| Formula | Symmetry | Functional | Remark | Formation energy [eV per atom] | expt. |
|---|---|---|---|---|---|
| IrHf<sub>2</sub>VO<sub>8</sub> | Cmm2 | r²SCAN | - | -2.78 | - |
| Ba<sub>2</sub>Pd<sub>4</sub>PGe<sub>3</sub> | P4mm | PET-OMat-S (machine-learned potential) | - | -0.66 | - |
| Zr2GeSiO8 | C2/m | GGA-PBEsol | - | -2.77 | - |
| AlAuO12Sb4 | P2/m, no. 10 | GGA-PBE | - | -1.22 | - |
| MgAu<sub>3</sub> | Cmmm | GGA-PBE | - | -0.40 | - |
| rock-salt ZrC | Fm-3m | r²SCAN | - | -1.07 | formation enthalpy -202.1 kJ/mol, or -1.047 eV/atom (cubic, NaCl-type) |
| ZnAl | Fd-3m | GGA-PBE | doubtful: it includes the strain energy of another functional's geometry | 0.14 | - |
| ordered Sc<sub>0.5</sub>In<sub>0.5</sub>N | R-3m | PET-MAD-S 1.6 (machine-learned potential) | - | -1.08 | - |